Calculated properties

According to r2SCAN+rVV10, Te2O3F2 (P-1) has a mean on site force constant (Te) of 407 N/m, a mean on site force constant (O) of 214 N/m and a mean on site force constant (F) of 110 N/m.